Calculated properties

formula & symmetry & functional & remark & excess enthalpy over a mechanical mixture of P4/mmm NbCuZn$_{2}$ and P4/mmm NbAuZn$_{2}$ [meV atom⁻¹] \\
\hline
Nb$_{3}$Cu$_{2}$AuZn$_{6}$ & Cmmm, orthorhombic & DFT-LDA & doubtful: it includes the strain energy of another functional's geometry & -0.486 \\